Simulation summary

A15 PtV$_{3}$ [Pm$\bar{3}$n], Hf incorporated on the vanadium sublattice, 8.33% Hf
functional: r2SCAN meta-GGA
mean density of states in a window of roughly ±0.4 eV centred on E$_{F}$: 1.067 states/eV per atom

ZrHf$_{6}$CN$_{6}$ [Cm], O incorporated on the N sublattice (site 2 of 6), 1 in 18
functional: GGA-PBEsol
mean density of states in a window of roughly ±0.4 eV centred on E$_{F}$: 0.277 states/eV per atom